Calculated properties

| compound | system | theory | remark | shortest bond from adsorbate Mo to surface Mo [Å] | shortest bond from adsorbate N to surface Mo [Å] | Mo-C bond length within the adsorbate [Å] | Mo-H bond length within the adsorbate [Å] | C-H bond length within the adsorbate [Å] | Mo-N bond length within the adsorbate [Å] |
|---|---|---|---|---|---|---|---|---|---|
| Mo(N(CH3)2) adsorbed on Mo(110) precovered with 10.7 O per nm² | A = 1.12 nm² | rev-vdW-DF2 | the layer rearranges into a higher form than its reference, and a lower one may exist; the layer has a lower arrangement that the search missed | 2.46 | 2.23 | 2.47 | 2.08 | 1.15 | 2.06 |